Calculated properties

PBEsol ΔSCF on r²SCAN+rVV10 geometries gives an I atom (bonded to Ti of the surface) of reacted SiH2I2 (split into FH2ISi (with F from the slab, with no bond to the surface) and I (on Ti)) on fluorinated anatase TiO2(101), with 5.2 terminal F and 5.2 bridging F per nm² (at a coverage of 0.86/nm²) (remark: not checked against measurements; other products may be lower) a core-level I 3d5/2 binding-energy shift (relative to I bonded to Si in gaseous SiH2I2) of -1.03 eV.
r²SCAN ΔSCF on r²SCAN+rVV10 geometries gives an I atom (in GeI2; bonded to Ge; one of 2 alike) of the adsorbed product of the step O-H* + O-GeI3* → (O)2GeI2* + HI (earlier: GeI4 binds at O-H and loses I as HI) on amorphous SiO2 with 4.1 OH per nm² (coverage 0.69 per nm²) (remark: not checked against measurements; one small patch, and a learned potential made the glass; the surface is metastable, as it has a lower form; the product may have lower forms) a core-level I 3d5/2 binding-energy shift (relative to I bonded to Ge in gaseous GeI4) of 0.10 eV, an initial-state part of the I 3d5/2 shift (relative to I bonded to Ge in gaseous GeI4) of 0.38 eV and a final-state (screening) part of the I 3d5/2 shift (relative to I bonded to Ge in gaseous GeI4) of -0.28 eV.
PBEsol ΔSCF on r²SCAN+rVV10 geometries predicts that an I atom (bonded to Hf; accepting an H bond from N; one of 3 alike) of intact adsorbed HfI4 on amorphous Si2N2O (NH2: 1.7 nm⁻², OH: 3.4 nm⁻², NH: 3.4 nm⁻²) (at a coverage of 0.85/nm²) (remark: not checked against measurements; one small patch, and a learned potential made the glass; the surface is metastable, as it has a lower form; a bond of the surface opens) has a core-level I 3d5/2 binding-energy shift (relative to I bonded to Hf in gaseous HfI4) of -2.50 eV.
HSE06 ΔSCF on r²SCAN+rVV10 geometries gives an I atom (in I3Si; bonded to Si) of reacted SiI4 (split into I3Si (on Hf and O) and I (on Hf)) on bare monoclinic HfO2(-111) (coverage 0.76 per nm²) (remark: not checked against measurements; other products may be lower) a core-level I 3d5/2 binding-energy shift (relative to I bonded to Si in gaseous SiI4) of -0.57 eV.